DFT results

Calculations on Co on the Hf site in ordered Hf0.5Zr0.5O2 in Pc (polar orthorhombic phase, Hf and Zr in alternate (001) planes, charge -2, spin 3/2, about C1 symmetry, nucleus: Zr with 7 O at 1.98 to 2.29 Å, 3.6 Å from the atom with the most spin) with HSE (remark: hardly checked against measurements for such a metal; the isotropic part is numerically unsure by about 3 MHz; the isotropic part lacks core polarization) yield an isotropic ⁹¹Zr HFCC of -0.55 MHz.